* L21 Co2MnAl: r²SCAN magnetization M 1.03 μ_B/atom; vs expt.: saturation moment per atom 1.01 μB (L2_1 Heusler)
* TiOTe (space group P2_13): r²SCAN+U magnetization M 0.00 μ_B/atom
* K4ZnSeS2 (space group P21): HSE06 magnetization M 0.00 μ_B/atom
* CaLa2Se4 (space group I-42d): HSEsol magnetization M 0.00 μ_B/atom
* Ca2YNi (space group Cmcm): r²SCAN magnetization M 0.00 μ_B/atom
* Zn2In2RhVO9 (space group Cm): HSE06 magnetization M 0.00 μ_B/atom
* NaY2Mg2AsS4 (space group C2/m): r²SCAN magnetization M 0.00 μ_B/atom
* La3Y9Sc7Ga12SbO48 (space group R3): r²SCAN magnetization M 0.00 μ_B/atom
* Zr10Co5Ir4CuSn2Bi8 (space group P2): r²SCAN magnetization M 0.00 μ_B/atom
* LiBiS2 (space group Cmcm): HSEsol magnetization M 0.00 μ_B/atom
* Li3Rh (space group Pnma): r²SCAN magnetization M 0.00 μ_B/atom
* hexagonal NbSi2: PBEsol magnetization M 0.00 μ_B/atom
* InO (space group P6_3/mmc): r²SCAN magnetization M 0.00 μ_B/atom
* Cr3SnS8 (space group R-3m): r²SCAN (remark: the magnetic order is undecided) magnetization M 0.52 μ_B/atom
* SrTa2Si4O14 (space group Cmm2): r²SCAN magnetization M 0.00 μ_B/atom
* Mg15CoO16 (space group P4/mmm): r²SCAN+U magnetization M 0.00 μ_B/atom